Computed values

rev-vdW-DF2 gives an ordered monolayer of the thiol C6H6S (R-SH → RS* + ½ H2, R = phenyl) on adsorbate-free Re(0001) surface (coverage 4.36 molecules nm⁻², 2 per surface cell) a number of adsorbate–surface bonds averaged over the molecules of 3 per molecule and a mean S_ads–Re_surf bond length of 2.48 angstrom. rev-vdW-DF2 gives an ordered monolayer of C6H6O (R-OH → RO* + H*, R = phenyl, H* on a surface anion) on hexagonal La2O3, clean (0001) surface (coverage 3.74 molecules nm⁻², 2 per surface cell) (remark: includes a rearrangement of the surface) a number of adsorbate–surface bonds averaged over the molecules of 5 per molecule, a mean O_ads–La_surf bond length of 2.70 angstrom and a mean C_ads–La_surf bond length of 3.27 angstrom.